Task: estimate the r2SCAN+rVV10 result for CrGeS3 (R-3).
Answer: magnitude of e²qQ/h at the Ge site 39.6 MHz, maximum germanium nuclear quadrupole resonance (NQR) frequency 6.61 MHz, S-site V_zz 11.7 ×10²¹ V/m², sulfur electric field gradient (EFG) asymmetry parameter 0.33, magnitude of e²qQ/h at the S site 19.7 MHz and maximum sulfur nuclear quadrupole resonance (NQR) frequency 10.0 MHz

Task: estimate the r²SCAN result for TcSr3LiO6 (R-3c).
Answer: magnitude of e²qQ/h at the Sr site 37.4 MHz, maximum strontium nuclear quadrupole resonance (NQR) frequency 5.86 MHz, Tc-site V_zz -10.1 ×10²¹ V/m², technetium electric field gradient (EFG) asymmetry parameter 0.17, magnitude of e²qQ/h at the Tc site 31.5 MHz and maximum technetium nuclear quadrupole resonance (NQR) frequency 5.24 MHz

Q: What does r2SCAN+rVV10 give for GeNb2Se6 (C2/m)?
A: The magnitude of e²qQ/h at the Nb site is 33.9 MHz and the maximum niobium nuclear quadrupole resonance (NQR) frequency is 5.43 MHz.

Q: What does r²SCAN give for Ga3Ir2Sc3 (P-62m)?
A: The magnitude of e²qQ/h at the Ga site is 26.6 MHz and the maximum gallium nuclear quadrupole resonance (NQR) frequency is 14.5 MHz.